With AMSET without the carriers' screening of phonons (r2SCAN's bands fitted to HSE06's, with spin-orbit coupling), we obtain for PtI2 [R-3] a μ_e (n = 10¹⁹ cm⁻³, 900 K, AMSET) of 3 cm²/(V s).